First-principles data

We ran HSE06 + SOC on p-type transport in ReP3 (Pnma, #62) and found that its maximum power factor per unit relaxation time (PF/τ) for Seebeck magnitudes ≥ 100 μV/K at 600 K is 9.9 ×10¹⁰ W/(m K² s).